Computed values

Calculations on Cu2LaMg (space group #225) (+1.2% equibiaxial strain in (111)) with optB88-vdW yield a wavenumber of the lowest-lying optical phonon at the Brillouin zone centre (negative if imaginary) of 49.34 cm^-1.